First-principles data

Compound & Space group & Case & Method & Remark & Result & experiment \\
\hline
Hf₂TiSiO₈ & No. 119 & - & revPBE & - & calculated band gap 3.70 eV & - \\
SrMgI₄ & No. 166 & - & rev-vdW-DF2 & - & lowest optical-branch frequency at the BZ center (negative for an imaginary mode) -133.6 cm-1 & - \\
TaNbN2 & P-6m2 & - & PET-OMat-S (machine-learned potential) & without LO-TO splitting & highest Γ-point phonon frequency 646 cm-1 & - \\
Gd₃Cu₂Ga₇ & No. 166 & - & PBE+U & - & net magnetic moment μ 1.82 Bohr magnetons per atom & - \\
ScAgTi₂O₆ & No. 121 & - & mBJ & doubtful & reciprocal of the direction-averaged inverse hole effective mass 1.879 mₑ & - \\
ordered Hf₀.₅Ti₀.₅FeH & No. 38 & - & DFT-PBE & - & N(E) within ~0.2 eV of E_F 0.762 states/eV per atom; spin polarization P close to the Fermi level -12.64 %; largest atomic spin magnetic moment 0.253 μ_B & - \\
ZrGe5N8 & R-3m & - & SevenNet-l3i5 (machine-learned potential) & - & G_VRH 113.8 GPa; Young's modulus (Voigt–Reuss–Hill average) 285.2 GPa; elastic tensor component C11 379.8 GPa; elastic tensor component C12 139.8 GPa; elastic tensor component C13 96.26 GPa; elastic tensor component C33 318.8 GPa & - \\
SnSi₅ & No. 156 & - & HSE06@PBE & - & calculated band gap 0.59 eV & - \\
CuGaSe₂ & No. 123 & - & DFT-PBEsol & - & N(E) within ~0.2 eV of E_F 0.385 states/eV per atom; Fermi velocity averaged over the Fermi surface 7.848 10⁵ m/s & - \\
CuO2 & Fd-3m & - & DFT (r2SCAN) & - & N(E) within ~0.4 eV of E_F 0.636 states/eV per atom; spin polarization P close to the Fermi level 72.30 %; largest atomic spin magnetic moment 0.346 μ_B & - \\
HfGeO4 & Cmmm & - & DFT-PBE & - & calculated smallest valence-to-conduction band gap at the same k-point 1.505 eV & - \\
SnSeTe & No. 6 & on the lattice of MoSeTe & PBE+D3(BJ) & - & N(E) within ~0.4 eV of E_F 0.481 states/eV per atom & - \\
ordered Sn₀.₁₂₅Si₀.₈₇₅C & No. 156 & - & GFN1-xTB (tight binding) & - & calculated band gap 1.85 eV & - \\
Sn5SiGe6 & P31m & +3% shear strain between [1-100] and [11-20] & DFT-PBE & - & calculated band gap 0.00 eV & - \\
Sr₂Cr₃MnO₈ & No. 4 & - & PBE+U & - & heat of formation -2.37 eV per atom & - \\
ordered GaTe₀.₅Se₀.₅ & No. 164 & - & PBE+D3(BJ) & without LO-TO splitting & highest Γ-point phonon frequency 294 cm-1 & - \\
Al3P2As & Imm2 & - & PET-OMat-S (machine-learned potential) & - & G_VRH 44.03 GPa; Young's modulus (Voigt–Reuss–Hill average) 111.0 GPa & - \\
Ru₃CoAl₆ & No. 156 & -0.5% uniaxial strain along [1-100] & SevenNet-l3i5 (machine-learned potential) & - & E_strain 0.127 meV atom⁻¹; tension-positive uniaxial stress -0.546 GPa & - \\
NiCu₂Zn & No. 123 & +1.6% uniaxial strain along [110] & DFT (LDA) & - & calculated band gap 0.00 eV & - \\
InGa₂PBi₂ & No. 119 & +1% uniaxial strain along [100] & DFT (LDA) & - & N(E) within ~0.2 eV of E_F 0.146 states/eV per atom & - \\
Ta & Im-3m & - & DFT-PBEsol & - & K_0 207 GPa & bulk modulus 196 GPa (bcc, single crystal, 300 K, adiabatic) \\
ordered Zr₀.₂₅Ti₀.₇₅Si & No. 26 & Pmc21 order with 30% unlike pairs & SevenNet-l3i5 (machine-learned potential) & - & mean atomic volume 15.8 Å3/atom & - \\
Mg₃Sn₂O₇ & No. 36 & - & DFT-PBEsol & - & heat of formation -2.25 eV per atom & - \\
K2NiF4-type Sr₂ZrO₄ & - & -4.5% biaxial strain in the (001) plane & BLYP & - & calculated band gap 3.61 eV & - \\